First-principles data

Formula, Space group, System, Theory, Remark, Result
scission of CH2OH* into HCHO* and H* on the (011) face of IrSi terminated by Si (axes b < a < c), -, -, r2SCAN+rVV10//rev-vdW-DF2, not checked against measurements, "reaction energy E_rxn, non-interacting separate adsorbates -0.78 eV"
gaseous Si2H6, -, name: disilane, ωB97M-V//ωB97X-D3(BJ), the ion is at best metastable, Si 3p character of the added electron's orbital in the geometry-optimised anion 52 %; H 1s character of the added electron's orbital in the geometry-optimised anion 21 %; Si 3s character of the added electron's orbital in the geometry-optimised anion 21 %; weight of the relaxed anion's excess-electron orbital outside the span of the occupied free-atom shells 5 %; rms radius of the anion orbital holding the extra electron after geometry relaxation 2.5 angstrom
oxygen vacancy (V_O) close to the interface between amorphous Al2O3 and amorphous In3GaZn2O8, -, "3.2 Å from interface 1 in a-Al2O3, coordinated by 3 Al", HSE06, one site in one model, "M_tot (spin) for charge state +1 1 μ_B; d(Al–Al), shortest across the vacancy in the +1 charge state 3.12 angstrom; largest Hirshfeld atomic magnetic moment, on Al, in charge state +1 0.37 μ_B"
"amorphous Si28B6P4O75 (BPSG, 3 B : 2 P : 14 Si)", -, "one He atom, at the bottleneck window of one cell, a ring made up of 4 Si, 1 B, 2 P and 7 O, centered 2.03 Å from the nearest atom of the guest-free glass, shortest contact r(He···O) = 2.33 Å", rev-vdW-DF2 on r2SCAN+rVV10 geometries, not checked against measurements; the glass is a bond-switching model, "Ea for permeation (highest transition state on the easiest route through the glass vs. the free gas) 0.38 eV; diffusion activation energy ED (maximum along the most favourable pathway through the glass, measured from the most stable site) 0.42 eV"
ZrNiAl, "P-62m, No. 189", geometry optimized at the r²SCAN level, r2SCAN, -, "specific Sharvin conductance, (0001) plane 0.574 ×10¹⁵ S/m²; specific Sharvin conductance, (10-10) plane 0.120 ×10¹⁵ S/m²; specific Sharvin conductance, (11-20) plane 0.120 ×10¹⁵ S/m²; specific Sharvin conductance, (10-11) plane 0.499 ×10¹⁵ S/m²"
low-density non-crystalline InGaZnO4 (mass density 4.75 g/cm³), -, "O atom (bonded to 1 In and 2 Ga at 1.86 to 2.23 Å), pristine structure from quench run 5", LAK on r2SCAN geometries, such values missed their lab check; a learned potential made the glass, ¹⁷O NMR quadrupolar coupling parameter C_Q 4.48 MHz
amorphous Al2O3 with 7.2 F per nm², -, "band of the Al-F stretch of F bonded to Al (the higher in wavenumber of 2 such; one mode per cell), 1.1 nm² cell", PBEsol, "not checked against measurements; one small patch, and a learned potential made the glass", absolute IR intensity A per cell (E-field perpendicular to the surface) 22 km/mol
P at the Σ11 (332)[1-10] symmetric tilt grain boundary in bcc Mo, -, one solute atom per 0.93 nm², RPBE, only its sign in r2SCAN was checked against measurements, "ΔW_sep per solute atom (Rice-Wang), solute at the most stable site of either fracture surface, negative for embrittlement -1.18 eV"
isolated slab with 8 metal-atom layers built from bulk ferroelectric Pca21 HfO2 in the (110) orientation, -, "polar c axis, -1.5% in-plane biaxial strain, unpassivated", r2SCAN on r2SCAN+rVV10 geometries, not checked against measurements, "specific surface energy (mean of both faces, relative to the equally strained crystal) 1.91 J m-2; relative energy (unstrained monoclinic P21/c bulk taken as zero) 618.9 meV per cation; parent-crystal energy at the film's strain, referenced to the bulk monoclinic P21/c phase at zero strain 91.7 meV per cation; absolute value of the vacuum-level discontinuity across the film 0.01 eV"
Mo vacancy in a stack of amorphous Al2O3 between Mo(110) electrodes, -, "electrode surface layer at interface 1, local coordination 3×Al + 10×Mo, areal concentration 8.9×10¹³ cm⁻²", LAK, one site in one model; the defect moves or rebonds away from this site; includes a wider rearrangement of the stack; not checked against measurements, formation energy at the electrode's Fermi level (against bcc Mo) 0.45 eV
amorphous SiO2 (4.1 OH/nm²) after the reaction Mo(CO)6 → Mo(CO)5* + CO, -, "reaction Mo(CO)5* + H2 → Mo(CO)4(H2)* + CO, A = 1.45 nm² per cell", r2SCAN+rVV10, not checked against measurements; one patch of a glass that a learned potential made; the slab has a lower form, adsorbed-product state energy with respect to the isolated reactants 0.83 eV; reaction energy from the separated reactants to the separated products 0.98 eV; desorption energy E_des of the gas-phase product 0.15 eV
reaction Co(tmeda)Cl* + Al(CH3)3Cl* → Co(tmeda)(CH3)Cl* + Al(CH3)2Cl* on Al/Co-terminated CoAl(110), -, tmeda: tetramethylethylenediamine, RPBE//rev-vdW-DF2, this method puts whole depositions too far uphill, "reaction energy E_rxn, non-interacting separate adsorbates 0.28 eV"
the intermediate in the aqueous oxidation of the Si-H bond of Si(OSiH3)3-H (a cluster model of silicon's native oxide) by H2O2 with F⁻, -, "3 further explicit waters, etchant at 1 mol/L, its parts already together, multistep oxidation; at this point: adduct", B3LYP-D4/C-PCM, -, Si-H bond distance (bond to the leaving group) 1.483 angstrom
an O vacancy near the interface of amorphous SiO2 on amorphous InGaZnO4 (model 2), -, "6.6 Å into the amorphous InGaZnO4 from interface 1, at a site bonded to 3 Ga + 1 In", TASK, one site in one model; shallow levels aren't counted; a nearby site is lower; a lower state of another sort isn't counted; a lower structure may be missing, "stable charge state at the VBM of amorphous InGaZnO4 2 e; q(EF = E_CBM), a-InGaZnO4 0.00 e"
oxygen vacancy (V_O) close to the interface between amorphous Al2O3 and amorphous InGaZnO4, -, "2.4 Å into the amorphous InGaZnO4 from interface 1, total charge +1, reaction: H in the O vacancy → the vacancy + H on a nearby anion", r2SCAN, one path at one site in one model; the reactants have a lower arrangement; the products have a lower arrangement; not checked against measurements, reaction energy 0.26 eV
bilayer of WSSe (S-W-Se from the bottom) in AbA CbC stacking, -, "anion positions in capital letters, lowest atomic plane first", HSE06-D3(BJ) on r2SCAN+rVV10 geometries, "not checked against measurements; sensitive to the layer spacing, which this method didn't relax", ΔE relative to AbA BaB stacking 29.32 meV per unit cell
CNH2 adsorbed on the N-terminated (10-11) surface of ε-TaN, -, -, rev-vdW-DF2, -, net Bader charge of the adsorbate -1.02 e; work function change upon adsorption at one adsorbate per 1.12 nm² -0.54 eV; wavenumber of the stiffest harmonic adsorbate mode 3408 cm^-1
gas-phase reaction AlH3 → AlH2 + H, -, -, ωB97M-V//PBE0-D3(BJ), not checked against measurements, reaction enthalpy at 298 K 359.7 kJ/mol
"bare NiSi(010), in the setting Pnma, whose b is the shortest axis", -, "C atom (bonded to H, C and S, and to Ni of the surface) of intact adsorbed thiophene, coverage 0.89 per nm²", r2SCAN ΔSCF on r2SCAN+rVV10 geometries, "not checked against measurements; the thin slab distorts; the surface is metastable, as it has a lower form", "core-level C 1s binding-energy shift (relative to C bonded to H, C and S in gaseous thiophene, after adding the adsorbate-free surface's work function) -1.11 eV; initial-state part of the C 1s shift (relative to C bonded to H, C and S in gaseous thiophene, after adding the adsorbate-free surface's work function) 1.63 eV; final-state (screening) part of the C 1s shift (relative to C bonded to H, C and S in gaseous thiophene, after adding the adsorbate-free surface's work function) -2.74 eV"
TiAlN2, "I4_1/amd, No. 141", "F hopping between interstitial positions, at the energy minimum F displaces one N atom and sits on its lattice site", RPBE on rescaled r2SCAN geometries, not checked against measurements; reaching this path from the most stable site may cost more, migration energy for three-dimensional diffusion excluding zero-point energy 1.11 eV; migration energy Em for three-dimensional diffusion including r2SCAN ZPE 1.13 eV
the gas-phase ligand exchange Si(CH3)3(N(CH3)2) + AlH3 → SiH(CH3)3 + AlH2(N(CH3)2), -, -, PW6B95-D3(BJ)//ωB97X-D3(BJ), not checked against measurements, enthalpy of reaction at 298 K -45.9 kJ/mol
the reaction NH3* + I* → NH2* + HI* on Al-terminated γ-TiAl(110), -, -, harmonic transition-state theory on optB88-vdW//rev-vdW-DF2, "the same calculation in rev-vdW-DF2 missed its lab check on barriers; only an estimate, as no saddle converged", "log10 of the reverse rate coefficient in s⁻¹ per surface site at 300 °C, for unit coverages of the reacting species 8.5"
an O vacancy with added N near the interface of amorphous Al2O3 on bixbyite In2O3(001), -, 0.0 Å into the bixbyite In2O3 from interface 1, HSE06, one site in one model; includes a wider rearrangement of the stack; this method missed its lab check, +3/+2 ionization level above the VBM of bixbyite In2O3 1.45 eV; +3/0 ionization level above the VBM of bixbyite In2O3 1.52 eV; +2/0 ionization level above the VBM of bixbyite In2O3 1.55 eV
reaction of OH⁻ with the SiGe oxide model cluster SiF3-OGe(OH)3 in water that breaks the Si–O bond, -, "3 extra explicit H2O, [etchant] = 1 M, associative pathway", ωB97M-V/C-PCM//B3LYP-D4, this method missed its lab check; the vibrations don't confirm a saddle, "ΔG(TS4) vs. separated reactants (Si–O cleavage, 25 °C) -26.3 kJ/mol"
InGaZnO4 (R3m) containing 1.4×10²¹ cm⁻³ of Ti_In defects (11.1% of In sites), -, "host crystal with unmixed Ga and Zn layers at its undoped r2SCAN lattice constants, regularly spaced neutral dopants, without spin-orbit effects", TASK on r2SCAN geometries, "not checked against measurements; dopant states pin the Fermi level, so the carrier count is an estimate", mean energy of the lowest majority-spin Ti d level in the conduction band (above the valence band edge) 3.29 eV; bottom of the lowest majority-spin Ti d level in the conduction band (above the valence band edge) 3.20 eV; top of the lowest majority-spin Ti d level in the conduction band (above the valence band edge) 3.31 eV; occupied fraction of the lowest Ti d-derived majority-spin level inside the conduction band 92 %; share on Ti of the lowest majority-spin Ti d level in the conduction band 85 %
bare W(110) versus amorphous Si3N4 with 4.3 NH2 and 4.3 NH per nm², -, "initial uptake of bis(ethylbenzene)molybdenum after the inhibitor aniline (100 Pa; a full layer wherever it stays), precursor at 10 Pa", transition-state theory on optB88-vdW//r2SCAN+rVV10 (no better than guessing on published processes), "r2SCAN+rVV10 missed its lab check on sticking probabilities; first steps on ideal surfaces, not a film's selectivity; one patch of a glass that a learned potential made; the slab has a lower form; this approach missed its lab check on selectivity; uptake on Si3N4 is rough; uptake on W(110) may be too high", log10 of the uptake rate ratio of W(110) to Si3N4 at 150 °C 14.7; log10 of the uptake rate ratio of W(110) to Si3N4 at 250 °C 13.2; log10 of the uptake rate ratio of W(110) to Si3N4 at 350 °C 12.2
"HfCp(NMe2)3 adsorbed on a free monolayer of MoS2, with one top S in 16 missing", -, "not dissociated, surface concentration 0.72E14 cm-2", HSE06-D3//r2SCAN+rVV10, "not checked against measurements; the gap nearly closes, so it's sensitive to the cell and method", adsorption energy E_ads (negative = exothermic) -1.19 eV
As substituting for Si at the Σ5 (001) twist grain boundary in diamond-cubic Si, -, "substituting for Si 1.1 Å from the boundary plane, charge 0, one solute atom per 1.48 nm²", r2SCAN, "not checked against measurements; a carrier is delocalized, so it depends on the cell's size", "solute segregation energy, referenced to a substitutional site in bulk Si (negative values favour segregation) -0.27 eV"
removal of one neutral fluorine atom from gaseous SF2⁻ to leave SF⁻, -, -, ωB97M-V//ωB97X-D3(BJ), not checked against measurements, 0 K dissociation energy 3.08 eV
reaction [RhCl(CO)2]2(g) + SiHCl3(g) + 2 H2(g) → Rh2Si(s) + 4 CO(g) + 5 HCl(g), -, -, ωB97M(2) with measured sublimation enthalpies and rev-vdW-DF2's formation energy of the solid, the same calculation in ωB97M-V missed its lab check, ΔH_rxn(298 K) 2.26 eV
P-doped amorphous SiO2 (PSG) with eight Si atoms for every P atom (simulation cell Si32P4O74), -, "one Ne atom, static geometry at the minimum-energy site of one simulation cell, centre 2.93 Å from the closest atom of the guest-free glass, closest contact Ne···O = 2.94 Å", r2SCAN+rVV10, the glass is a bond-switching model, net charge on the Ne atom by Bader partitioning -0.02 e; largest single-atom displacement of the glass network 0.01 angstrom; strain energy of the glass network 0.00 eV
tetragonal (P42/nmc) HfO2 with uncompensated O vacancies on 3.12% of the O sites, -, "in-plane lattice fixed to that of the (001)-oriented polar phase under 0% biaxial strain, own lowest-energy orientation, Hf32O62 supercell", PBEsol, the same calculation in r2SCAN+rVV10 missed its lab check; the tetragonal cell has distorted in this method, "energy difference from the polar Pca2_1 film, E − E_film(Pca2_1) 62.2 meV per formula unit"